DFT results

When As on Ge's site next to a vacancy of Ge in diamond-cubic Ge (Fd-3m) (at the measured lattice, charge 0, spin 1/2, about Cs symmetry, nucleus: Ge with 3 Ge at 2.47 to 2.48 Å, with the most spin) is calculated with DD-PBE0 on HSE06 geometries (remark: probably depends on the cell's size; sensitive to the k-mesh; rough, as it's sensitive to the k-mesh; the isotropic part lacks core polarization), the isotropic ⁷³Ge hyperfine constant is -135 MHz and the ⁷³Ge anisotropic hf coupling A_aniso (A∥ = A_iso + 2A_aniso) is -10.7 MHz.